Calculated properties

Sc3AsO7 (C2221) by r2SCAN → Froehlich coupling parameter of the electron polaron 3.14, electron polaron binding energy 251 meV, electron-polaron mass m_pol 3.3 mₑ, hole Fröhlich parameter αh 2.97, hole-polaron binding energy Eb 236 meV, polaron effective mass mp* (holes) 2.8 mₑ
monoclinic Rb2Bi2(SeO3)3F2 (Cm) by r2SCAN → Froehlich coupling parameter of the electron polaron 3.59, electron polaron binding energy 145 meV, electron-polaron mass m_pol 1.3 mₑ, average LO phonon energy 38 meV
Cd2TeSe (I-42d) by r2SCAN+rVV10 and r2SCAN → Froehlich coupling parameter of the electron polaron 0.325, electron polaron binding energy 7.5 meV, electron-polaron mass m_pol 0.094 mₑ, hole Fröhlich parameter αh 0.754, hole-polaron binding energy Eb 17 meV, average LO phonon energy 23 meV
monoclinic BaAg2SiF8 (P2/m) by r2SCAN → Froehlich coupling parameter of the electron polaron 4.88, electron polaron binding energy 177 meV, electron-polaron mass m_pol 2.1 mₑ, hole Fröhlich parameter αh 19.0, average LO phonon energy 34 meV